DFT results

## YF3(010) surface, ligand transfer F* + SiCl2(CH3)2 → Cl* + SiFCl(CH3)2, which hands Cl to a top Y atom (originally bonded to 8 F), surface area of 1.66 nm² per cell
ωB97M-V//r²SCAN+rVV10 results
remark: not checked against measurements
adsorption energy before reaction (negative if bound): -0.62 eV
reaction energy (from the separated reactants to the separated products): -0.37 eV
reaction energy (from the separated reactants to the adsorbed products, before desorption): -1.14 eV
desorption energy of the gaseous product: 0.77 eV

## AlMeCl2 adsorbed on hydroxylated anatase TiO2(001), with 4.7 terminal OH per nm², molecular adsorption, coverage 0.78 nm⁻²
r²SCAN+rVV10 results
remark: the real surface's reconstruction is left out
net Bader charge on the adsorbate: 0.06 e
vacuum level shift on adsorption: 0.58 eV

## second transition state in the aqueous cleavage of the Si-O bond of Si(OSi(OH)3)2F-OSi(OH)3 (a cluster model of SiO2) by H3PO4, 3 further explicit waters, etchant at 1 mol/L, associative path; at this point: Si-O breaks and H transfer
B3LYP-D4/C-PCM results
Si-O distance (bond to the leaving group): 1.934 Å
magnitude of the imaginary frequency: 691 cm-1

## (0001)-oriented crystalline SiO2 (α-quartz) with 9.7 geminal surface hydroxyls per nm², C atom (in a molecule with no bond to the surface; bonded to 3 H and N; one of 2 alike) of intact adsorbed HNMe2, coverage 0.70 × 10¹⁴ cm⁻²
PBEsol ΔSCF on r²SCAN+rVV10 geometries results
remark: its lab check passed, but had no case like this
core-level C 1s binding energy (from the vacuum level of the adsorbate-free surface, calibrated to one measured line): 292.28 eV

## gas-phase Al(OH)2⁺ production via e⁻ + Al(OH)3 → Al(OH)2⁺ + OH + 2e⁻
CCSD(T)//ωB97X-D3(BJ) results
remark: not checked against measurements; a structure keeps a stray imaginary mode
thermochemical threshold energy at 0 K: 12.81 eV

## pristine m-HfO2(001), ordered monolayer of the thiol C12H10S (R-SH → RS* + H*, R = biphenyl-4-yl, H* on a surface anion)
rev-vdW-DF2 results
remark: this kind of calculation missed its lab check; at one density or more, includes a rearrangement of the surface
packing density with the lowest energy per molecule (out of 2.53 and 3.79): 2.53 molecules/nm²

## Al(CH3)2ClF* → Al(CH3)2F* + Cl* on Al/Ir-terminated IrAl(110)
rev-vdW-DF2 results
remark: this method missed its lab check; only an estimate, as no saddle converged
activation barrier from the adsorbed reactant: 0.50 eV

## melt-quenched amorphous InGaZnO4 (quench rate 3 K/ps), O atom (bonded to 1 In and 3 Ga; 3.02 Å from the defect) at an O vacancy (charge +2; the missing O was bonded to 3 In and 1 Zn; nearest metals In at 2.2 Å, In at 2.3 Å, In at 2.6 Å, Zn at 2.7 Å and Ga at 3.1 Å)
DFT-r2SCAN results
remark: not checked against measurements; a learned potential made the glass; without the cell's charged background, about 0.2 eV higher per unit of positive charge; with the core hole its sign may differ
initial-state O 1s binding-energy shift (relative to its element's mean in the defect-free film): 0.73 eV
initial-state O 1s binding-energy shift (relative to the same atom without the defect): 0.44 eV

## amorphous Si3N4 with 4.3 NH2 and 4.3 NH per 100 Å² of surface, reaction N-H* + MoO2Cl2 → N-MoO2Cl* + HCl at a full inhibitor layer of butylamine (bound by BuNH2 → C4H11N*; 1.7 per nm²), supercell area 1.16 nm², p_gas = 10 Pa
transition-state theory on r²SCAN+rVV10 results
remark: not checked against measurements; an unconfirmed saddle; its edge-sharing tetrahedra may be unusually reactive; one patch of a glass that a learned potential made; the separated products may be too high; the slab has a lower form; with estimated vibrations
log10 of the net rate per site in s⁻¹, ignoring competing reactions (250 °C): 0.9
log10 of the net rate per site in s⁻¹, ignoring competing reactions (400 °C): 3.6
log10 of the net rate per site in s⁻¹, ignoring competing reactions (550 °C): 3.6

## gas-phase dissociative attachment (e + WO(NH2) → NH2 + WO⁻)
CCSD(T)//ωB97X-D3(BJ) results
remark: not checked against measurements
thermochemical threshold energy at 0 K: 2.83 eV

## dizirconium silicide (I4/mcm), Zr on Si's site paired with one Si vacancy
RPBE results
remark: the same calculation in r2SCAN missed its lab check on diffusion in compounds
effective formation energy (stoichiometric crystal at 300 °C): 5.00 eV

## SiF3–CH3 + F⁻(aq) (Si–C cleavage, low-k OSG cluster model), extra explicit waters: 4, etchant: 1 M, mechanism: associative
B3LYP-D4/C-PCM results
remark: this method missed its lab check
Gibbs energy rise at 25 °C (between the two points that set ωB97M-V's barrier): 137.3 kJ/mol

## SiCl4 on the bare nickel (100) surface, molecular adsorption, coverage 1.04 nm⁻²
rev-vdW-DF2 results
remark: the same calculation in r2SCAN+rVV10 missed its lab check; at best metastable, as a reacted form is lower in r2SCAN+rVV10
adsorption energy (negative if bound): -0.51 eV

## first TS in the aqueous-phase, H3PO4-promoted hydrolysis of the Si-O bond of SiO2 modeled as the cluster Si(OSiH3)2Cl-OSiH3, 3 further explicit waters, etchant at 1 mol/L, associative path; at this point: Si-O forms
ωB97M-V/SMD//B3LYP-D4 results
Si-O Wiberg bond order (bond to the leaving group): 0.76
intrinsic atomic orbital charge on the central Si: 1.76 e
intrinsic atomic orbital charge on the leaving O: -1.00 e
Si-O Wiberg bond order (forming bond): 0.20

## bare monoclinic ZrO2(-111), reaction Zr(HCOO)2* + HCOOH(g) → Zr(HCOO)3* + H* (on O) at a top Zr atom (originally bonded to 6 O), 1.33 nm² cell
RPBE//r²SCAN+rVV10 results
remark: not checked against measurements; a state may be metastable
reaction energy of the ligand's uptake: -0.58 eV

## the gas-phase oxygen transfer MoO2I2 + CO → MoOI2 + CO2
CCSD(T)//ωB97X-D3(BJ) results
remark: the same calculation in ωB97M-V missed its lab check on activation energies; its basis overbinds saddles with such heavy atoms, so the barrier is probably too low
activation enthalpy at 298 K (from separated reactants, singlet path): 129.1 kJ/mol

## two-atom system of uncharged Be and Cd in free space, lowest-energy electronic state found
scalar-relativistic r²SCAN results
highest occupied orbital energy (0.125 Å apart): -5.98 eV
highest occupied orbital energy (0.15 Å apart): -6.00 eV
highest occupied orbital energy (0.2 Å apart): -6.17 eV
highest occupied orbital energy (0.25 Å apart): -5.13 eV
highest occupied orbital energy (0.3 Å apart): -5.04 eV
highest occupied orbital energy (0.35 Å apart): -5.15 eV

## c-elemental silicon, Cd_{Si} center, charge -1, spin 1/2, about Cs symmetry, nucleus: Cd with 4 Si at 2.48 to 2.61 Å, part of the defect, 2.61 Å from the atom with the most spin
r²SCAN on HSE06 geometries results
remark: sensitive to the k-mesh
net spin on the atom (in its Voronoi cell): 0.112 electrons

## hydroxylated (-111) surface of monoclinic ZrO2, with 4.5 bridging OH groups per nm², reaction O-H* + Ru(tmm)(CO)3 → O-Ru(CO)3(tmm·H)* (Ru(tmm)(CO)3 = tricarbonyl(trimethylenemethane)ruthenium) at a full inhibitor layer of butanethiol (bound by BuSH + OH* → C4H9S* + H2O; 3.0 per nm²), less one molecule per cell,, A = 1.33 nm² per cell
r²SCAN+rVV10 results
remark: not checked against measurements; other bonds change too
reaction energy (from the separated reactants to the adsorbed products): -0.26 eV

## the reaction CH3N* → CH2N* + H* on Mo(110)
RPBE//rev-vdW-DF2 results
remark: not checked against measurements
reaction energy (each species adsorbed separately): -0.05 eV

## gaseous EtC≡CEt, name: 3-hexyne
PBE0-D3(BJ)//ωB97X-D3(BJ) results
vertical ionization energy: 9.14 eV
adiabatic ionization energy: 8.83 eV

## third transition state in the aqueous cleavage of the Si-N bond of Si(OSiH3)2(OH)-NHSiH3 (a cluster model of silicon oxynitride) by OH⁻, 3 further explicit waters, etchant at 1 mol/L, associative path; at this point: Si-N breaks and H transfer
B3LYP-D4/C-PCM results
Si-N distance (bond to the leaving group): 2.103 Å
magnitude of the imaginary frequency: 541 cm-1

## surface reaction NH3(ads) + I(ads) → NH2(ads) + HI(ads) on Rh(111)
harmonic transition-state theory on r²SCAN+rVV10//rev-vdW-DF2 results
remark: the same calculation in rev-vdW-DF2 missed its lab check on barriers; only an estimate, as no saddle converged; the slab's lower magnetic state isn't used
log10 of the forward rate constant in s⁻¹ (200 °C, per site at unit coverages): -14.4
log10 of the forward rate constant in s⁻¹ (300 °C, per site at unit coverages): -9.5
log10 of the forward rate constant in s⁻¹ (400 °C, per site at unit coverages): -6.1
log10 of the backward rate constant in s⁻¹ (300 °C, per site at unit coverages): 9.3

## 3-layer MoS2 with AbA CaC AcA stacking, sites labeled bottom to top, uppercase for anions and lowercase for cations
rev-vdW-DF2 results
remark: not checked against measurements
spacing between the facing atomic planes of layers 1 and 2 (from the bottom): 3.019 Å
spacing between the facing atomic planes of layers 2 and 3 (from the bottom): 3.043 Å